Q: What does DD-RSH-CAM give for a Li dopant on a Hg site in ordered Hg0.5Cd0.5Te (P3m1)?
A: The acceptor ionization energy (−/0) is 0.04 eV and the (−/0) charge transition level below the CBM is 0.82 eV.

Task: estimate the DFT (r2SCAN) result for a (001) slab of Ho2CuGe6 (Amm2) (terminated by 2 Ge over Ho).
Answer: workfunction 5.17 eV

Q: What does hybrid DFT (HSE06) give for a H–As defect pair (H(i)–As(Si)) in 4H-SiC (P63mc) (remark: shallow levels aren't counted)?
A: The highest stable q is 2 e and the most negative thermodynamically stable charge state is 0 e.

Q: What does DFT (r2SCAN) give for a (001) slab of KTlO (C2/m) (terminated by K over O)?
A: The calculated electronic band gap of the surface is 1.50 eV.

Task: estimate the PBE0 result for C on N's site next to C on N's site in wurtzite AlN (P63mc).
Answer: (0/2+) charge transition level above the VBM 1.84 eV, acceptor ionization energy (−/0) 2.16 eV and (2−/−) charge transition level above the VBM 3.12 eV

Q: What does hybrid DFT (HSE06) give for a H–Li defect pair (H(i)–Li(Ga)) in β-Ga2O3 (remark: the host may rearrange around Li_Ga–H_i(+2); shallow levels aren't counted)?
A: The highest stable q is 2 e.

Q: What does DFT (r2SCAN) give for He migration by the interstitial mechanism in HfZrO4 (Pc) (ordered ferroelectric, charge 0)?
A: The migration barrier within the (0 1 0) plane is 1.40 eV and the activation barrier for 3D migration (upper bound) is 1.84 eV.

Q: What does DFT (r2SCAN) give for dilute-limit P incorporation in cubic TiC (remark: it replaces C)?
A: The ΔH_soln (at solute saturation) is 1.60 eV, the misfit volume ΔV is 10.0 Å³ per solute atom and the strongest solute–vacancy binding energy among neighboring sites is 0.09 eV.

Task: estimate the r2SCAN+rVV10 result for a (0001) slab of ordered WSe0.5S1.5 (P-6m2) (terminated by Se over W and, on the other side, terminated by S over W, S, S, W, S and S).
Answer: surface energy γ̄ (mean of top and bottom surfaces) 0.20 J/m², cleavage energy 25.2 meV Å⁻² and mean surface stress (f_xx + f_yy)/2 (tension positive) 0.0 N/m

Q: What does r2SCAN with HSE06 band edges give for Se vacancy in Cu6TaNbSe8 (F-43m) (site 16e at 0.62 0.62 0.62)?
A: The (0/+) charge transition level above the VBM is 0.94 eV, the donor ionization energy (0/+) is 1.36 eV, the acceptor ionization energy (−/0) is 2.03 eV and the (−/0) charge transition level below the CBM is 0.27 eV.

Q: What does DFT (r2SCAN) give for a (0001) slab of SrZn2As2 (P-3m1) (terminated by Zn over As)?
A: The outward displacement of the outermost Zn atoms relative to the slab centre is -0.25 Å.

Task: estimate the DFT (r2SCAN) result for a (10-11) slab of Y10RhAl3 (P63/mmc) (terminated by 2 Y over 2 Y and 3 Y).
Answer: workfunction 2.89 eV